Calculated properties

Hf5Ir3 (space group P6_3/mcm, No. 193), r2SCAN-optimized geometry by r2SCAN+SOC => (ρ₀λ)_a, constant mean free path 38.8 ×10⁻¹⁶ Ω m², c-axis ρ₀λ figure of merit in the constant-mean-free-path approximation 15.0 ×10⁻¹⁶ Ω m², ρ×λ figure of merit (constant mean free path, from the isotropic average of the conductivity tensor) 25.3 ×10⁻¹⁶ Ω m²
Si substituting for Sc at the coincidence interface of Al3Sc(111) with N-terminated TiN(111), areal solute density 1/0.87 nm⁻², commensurate 1:4 surface cells, θ = 0°, ε(TiN) = -3.4%, -3.4% by RPBE (remark: not checked against measurements; an idealized interface, with no sites tried inside the TiN) => energy of the solute at its most stable segregation site minus that on a substitutional site in bulk Al3Sc -0.67 eV
gaseous YH(vinyl)2, name: hydridodivinylyttrium by ωB97X-D3(BJ) => zero-point vibrational energy (ZPVE) 2.341 eV
low-density non-crystalline InGaZnO4 (mass density 5.24 g/cm³), Ga atom (bonded to 4 O; 2.68 Å from the defect) at an O vacancy holding two H (charge 0; as two H on metals; the missing O was bonded to 2 Ga and 1 Zn; nearest metals Zn at 1.7 Å, Ga at 2.0 Å, Ga at 2.7 Å, Zn at 2.8 Å and Zn at 3.5 Å) by DFT (r2SCAN) (remark: such values missed their lab check; a learned potential made the glass; includes a lasting rearrangement of the glass; the sign means little, as η is near 1) => ⁷¹Ga quadrupole coupling constant (C_Q) 28.9 MHz, EFG asymmetry parameter η 0.97
a polycrystalline bcc W interconnect line with a 1 nm nonconducting liner, trench twice as deep as wide, 295 K, diffuse walls, grains as long as the conductor is wide by LAK + a Boltzmann-Landauer line model (remark: not checked against measurements; some of the line model's inputs missed their lab checks) => line resistance per unit length at 8 nm trench width 5400 Ω/μm, line resistance per unit length at 10 nm trench width 2510 Ω/μm, line resistance per unit length at 15 nm trench width 685 Ω/μm, line resistance per unit length at 20 nm trench width 289 Ω/μm, line resistance per unit length at 50 nm trench width 23.7 Ω/μm, line resistance per unit length at 12 nm trench width 1380 Ω/μm
Pca2_1 ZrO2 (001) slab in vacuum (6 cation layers), polar axis along c, uptake of 1 H2O per face per 27 Å² cell, face polarity as cut by PBEsol on r2SCAN+rVV10 geometries (remark: the same calculation in r2SCAN+rVV10 missed its lab check; the film left that phase as it relaxed, and what it became depends on the search; rough, as the bare film leaves this phase) => E_ads per H2O on the clean slab (negative if exothermic) -1.895 eV
gaseous AlH2(tBu), name: (tert-butyl)dihydridoaluminium by ωB97M-V//ωB97X-D3(BJ) (remark: not checked against measurements) => electron affinity (adiabatic) 0.26 eV, vertical detachment energy of the anion 0.91 eV
Ge-O bond breaking by H2O2(aq), without O-O scission, in SiGe modeled as a GeH2(SiH3)-OH cluster, 3 additional explicit water molecules, 1 M etchant, associative mechanism by ωB97M-V/C-PCM//B3LYP-D4 (remark: this method missed its lab check) => Gibbs energy change ΔG for forming the prereaction complex from the separated reactants at 25 °C 19.6 kJ mol⁻¹, G(TS1) − ΣG(isolated reactants) at 25 °C (Ge–O bond formation and 2 H transfers) 94.8 kJ mol⁻¹, Gibbs free energy of the intermediate (adduct) relative to the separated reactants at 25 °C 93.7 kJ mol⁻¹, Gibbs energy change from the separated reactants to transition state 2 (Ge–O bond scission accompanied by 2 hydrogen transfers) at 25 °C 96.3 kJ mol⁻¹, Gibbs free energy change from the separated reactants to the product complex at 25 °C 22.4 kJ mol⁻¹
NiSi2 (nickel disilicide) (space group Fm-3m, No. 225), Si on Ni's site paired with interstitial Ni, most stable configuration found by DFT (r2SCAN) => relaxation volume in a 96-site supercell 25.9 Å3, QTAIM charge of the Si antisite atom 0.84 e, Q_Bader(Ni_i) -1.07 e
bare Pt(111), reaction Hf(NMe2)4 → C8H23HfN4* + H* (by C-H scission; Hf(NMe2)4 = tetrakis(dimethylamido)hafnium) at a full inhibitor layer of aniline (bound by aniline → aniline*; 1.8 per nm²), 1.67 nm² cell, gas at 10 Pa by transition-state theory on optB88-vdW//r2SCAN+rVV10 (remark: not checked against measurements; assumes that the H is carried off; with estimated vibrations) => log10 of the net rate per site in s⁻¹ at 150 °C, ignoring competing reactions -2.3, log10 of the net rate per site in s⁻¹ at 250 °C, ignoring competing reactions -3.1, log10 of the net rate per site in s⁻¹ at 350 °C, ignoring competing reactions -3.5
wurtzite-type Al0.67Sc0.33N containing Ti at 12.5% of cation sites and charge-balancing cation vacancies at 4.17% of cation sites, unstressed single-domain crystal, disorder represented by a single Al24Sc16Ti6N48 quasirandom cell by DFT (r2SCAN) (remark: the same calculation in r2SCAN+rVV10 missed its lab check) => piezo coefficient d33 54.6 pm/V, piezo coefficient d31 -18.1 pm/V, piezo coefficient d15 -0.9 pm/V, clamped-film piezoelectric coefficient d33,f along c 22.88 pm/V
Si27C18O45H54 supercell representing low-k OSG (SiCOH) with 2 terminal methyls per 3 Si, one CH4 molecule, lowest-energy interstitial site of one cell, centre 1.04 Å from the nearest pristine host atom, shortest nonbonded contact H···H 2.46 Å by PBE0-D3(BJ) on r2SCAN+rVV10 geometries (remark: not checked against measurements; the glass is a bond-switching model) => E_sol (vs. free gas, < 0 if bound) -0.25 eV
wurtzite AlN with Si on 6.25% of the cation sites and compensating vacancies on 2.08% of the cation sites, (0001) film at -2% biaxial strain, one quasi-random Al44Si3N48 cell, single domain by DFT-PBEsol (remark: the same calculation in r2SCAN+rVV10 missed its lab check) => effective piezoelectric coefficient d33,f of a clamped film along the film normal 3.13 pm/V
amorphous SiO2 surface with an OH density of 4.1 nm⁻², reaction OH* + nPrCOOH → C4H7O2* + H2O (nPrCOOH = butanoic acid), 10 Pa gas pressure, 1.45 nm² cell by transition-state theory on ωB97M-V//r2SCAN+rVV10 (remark: r2SCAN+rVV10 missed its lab check on sticking probabilities; one patch of a glass that a learned potential made; the slab has a lower form) => log10 of the net rate per site in s⁻¹ at 150 °C, ignoring competing reactions -0.6, log10 of the net rate per site in s⁻¹ at 250 °C, ignoring competing reactions -0.5, log10 of the net rate per site in s⁻¹ at 350 °C, ignoring competing reactions -0.7, log10 of the net rate per site in s⁻¹ at 450 °C, ignoring competing reactions -0.8
β-Si3N4(0001) covered with NH2 (6.0 nm⁻²) and NH (6.0 nm⁻²), band of the umbrella of CH3 bonded to Si (one mode per cell) at the reacting site after the step N-H* + SiMe2(NMe2)2 → N-SiMe(NMe2)2* + CH4, 1.5 nm² surface cell by DFT-PBEsol (remark: such values missed their lab check in r2SCAN+rVV10; the product may have lower forms) => harmonic normal-mode frequency 1207 cm-1
single molybdenum adatom at the B-type step edge, with its triangular microfacet, on iridium (111) by transition-state theory on RPBE with r2SCAN+rVV10's prefactor (remark: the same calculation in r2SCAN+rVV10 missed its lab check on barriers) => k_edge per path for hopping along the step foot (T = 25 °C) 0.45 s⁻¹, k_edge per path for hopping along the step foot (T = 100 °C) 150 s⁻¹, k_edge per path for hopping along the step foot (T = 250 °C) 110000 s⁻¹, k_edge per path for hopping along the step foot (T = 400 °C) 4.5e+06 s⁻¹
Al on Hf's site in a stack of monoclinic HfO2(010) between W(110) electrodes, 3.0 Å from the electrode's outer plane at interface 1, at a site bonded to 5 O, 9.4×10¹³ per cm² by DFT-PBEsol (remark: one site in one model) => number of electrons donated to the metal gate by the defect, Bader partitioning -0.47, aluminum Bader charge 2.52 e
Nb5Se4 (space group I4/m, No. 87), r2SCAN-optimized geometry by r2SCAN+SOC + Boltzmann transport with a constant mean free path (remark: the same calculation in r2SCAN missed its lab check) => low-field Hall coefficient R0 for H ∥ a at T = 295 K -1.10 ×10⁻¹⁰ m³/C, normal Hall coefficient at 295 K in a weak magnetic field parallel to c (negative for n-type conduction) -6.59 ×10⁻¹⁰ m³/C, ordinary Hall effect (OHE) coefficient averaged over orientations at 295 K (weak field, negative for electrons) -2.93 ×10⁻¹⁰ m³/C
HfO2 on GaAs(110), As atom (bonded to 3 Ga at 2.47 to 2.48 Å and 1 Hf at 3.28 Å; 0.7 Å into the GaAs from the interface) in a stack by HSE06 ΔSCF (remark: atoms' shifts narrowly missed their lab check; one small model of the interface) => ΔBE(As 3d) vs. the GaAs interior mean -0.41 eV
the gas-phase dissociation Co(CO)(NO)(NCMe)⁺ → Co(CO)(NCMe) + NO⁺, NCMe: acetonitrile by ωB97M-V//ωB97X-D3(BJ) (remark: not checked against measurements; the double hybrid and the other functionals disagree; spin-contaminated) => dissociation energy at 0 K 4.62 eV
a-InGaO (In:Ga = 2:1), O atom (bonded to 3 In and 1 Ga; 3.92 Å from the defect) at interstitial H (charge -1; as a hydroxyl; nearest metals In at 2.4 Å, In at 2.6 Å, In at 2.7 Å, In at 2.8 Å and Ga at 3.1 Å) by LAK on r2SCAN geometries (remark: such values missed their lab check; a learned potential made the glass; metals trap two of the electrons, and in HSE06 such forms are almost never as stable as charge +1) => C_Q(¹⁷O) -1.97 MHz
a free-standing (-111) film of 6 cation layers cut from monoclinic (P21/c) HfO2, bare, doped with 2 Lu for Hf and 1 O vacancy per 44 Å² cell, dopants in the second cation layer by one-shot HSE06 on r2SCAN+rVV10 orbitals and geometries (remark: not checked against measurements; the k-mesh can miss a band edge; 4f levels left out) => dopant-side surface ionization potential 7.10 eV, IP (far surface) 7.27 eV, EEA at the dopant-side face 1.98 eV, electron affinity of the far surface 2.14 eV, calculated bandgap (counting any surface states) 5.1 eV
breaking of the Si-N bond of the SiN_x model cluster Si(NH2)2(OH)-NHSiH3 by the HF/H3O⁺ pair in water, reactants plus 3 explicit H2O, preformed etchant complex conc. 1 M, associative mechanism by ωB97M-V/C-PCM//B3LYP-D4 (remark: this method missed its lab check; in ωB97M-V/SMD it lies below a neighboring minimum, so is no barrier from that side) => G(TS2, 2 H transfers) − G(separated reactants) at 25 °C -58.9 kJ mol⁻¹
aqueous cleavage of the Si-Si bond of SiF-Si under the dimer of a nine-atom cage cut from Si(100) and capped with H (a cluster model of silicon) by water, pure water, 3 explicit water molecules added, direct reaction, no adduct formed by ωB97M-V/SMD//B3LYP-D4 (remark: this method missed its lab check) => relative electronic energy of the pre-reactive complex (separated reactants set to zero) -23.0 kJ mol⁻¹, electronic energy of the post-cleavage intermediate (new group on the central atom) minus the sum of the electronic energies of the isolated reactants 31.5 kJ mol⁻¹, electronic energy of the transition state involving 2 hydrogen transfers (TS2) referenced to the infinitely separated reactants 43.2 kJ mol⁻¹, electronic energy ΔE of the product complex referenced to the free reactants -115.5 kJ mol⁻¹
polar o-phase (Pca21) Hf0.5Zr0.5O2 (001) layer between two grounded Si-terminated CoSi2 (001) contacts, 4 cation planes across the film, ordered alloy configuration, misfit taken up by straining the fluorite-type CoSi2, abrupt single-domain approximation, P measured from cubic fluorite by r2SCAN+rVV10 (remark: not checked against measurements) => lower principal misfit strain in the electrode fitted to the film (+ tensile, − compressive) -5.1 %, highest eigenvalue of the in-plane strain tensor of the electrode matched to the film (tension positive) -1.2 %
isolated neutral Cr–Bi atom pair, lowest-lying state found, central collision (b = 0), energy in the centre-of-mass frame by scalar-relativistic Hartree-Fock (remark: not checked against measurements; lacks spin-orbit coupling, which matters here) => r_min(E = 1 eV) 2.336 Å, r_min(E = 3 eV) 2.107 Å, r_min(E = 10 eV) 1.801 Å, r_min(E = 30 eV) 1.499 Å, r_min(E = 100 eV) 1.188 Å
a Si dangling bond (backed by three N) near the interface of Si3N4 on the polar faces of Al0.25Ga0.75N, 1.0 Å into the amorphous Si3N4 from interface 2, the N face, (000-1), of Al0.25Ga0.75N against Si3N4, total charge 0, reaction: Si• + H2 → Si-H + H by HISS (remark: one path at one site in one model; not checked against measurements) => forward energy barrier 0.58 eV
amorphous In-Ga-Zn oxide (In:Ga:Zn = 3:1:2), O atom (bonded to 2 In, 1 Ga and 1 Zn; 2.79 Å from the defect) at interstitial H (charge -1; as a hydroxyl; nearest metals Zn at 2.3 Å, Ga at 2.4 Å, Zn at 2.7 Å, In at 2.8 Å and Ga at 2.8 Å) by DFT (r2SCAN) (remark: such values missed their lab check; a learned potential made the glass; it may ionize in a larger cell; metals trap two of the electrons, and in HSE06 such forms are almost never as stable as charge +1; includes a lasting rearrangement of the glass) => C_Q(¹⁷O) 3.37 MHz, EFG asymmetry parameter η 0.26
HCOOH* → COOH* + H* on EtCp-precovered Ru(0001) (1.3 EtCp/nm²), supercell area of 1.59 nm² by r2SCAN+rVV10//rev-vdW-DF2 (remark: not checked against measurements) => reaction energy at infinite separation of the adsorbed species -1.10 eV
Ga2O3 (gallia) (space group C2/m, No. 12), β-Ga2O3 structure, b < c < a, β = 104°, uniaxial tensile stress along [10-1] by DFT-PBEsol => σ_true (tension, ε = 1%) 1.83 GPa, σ_true (tension, ε = 2.5%) 4.56 GPa, σ_true (tension, ε = 5%) 8.73 GPa, σ_true (tension, ε = 7.5%) 12.3 GPa, σ_true (tension, ε = 8.8%) 13.5 GPa
the gas-phase dissociative electron attachment e⁻ + CaI2 → CaI⁻ + I by PBE0-D3(BJ)//ωB97X-D3(BJ) (remark: not checked against measurements) => reaction threshold energy from thermochemistry at 0 K 2.36 eV
gaseous Si(tBu)F2⁻, singlet, anion of: (tert-butyl)difluorosilicon by ωB97X-D3(BJ) => Hirshfeld atomic charge of Si -0.05 e, Hirshfeld charge on the tert-butyl group -0.38 e, Hirshfeld charge per F atom -0.28 e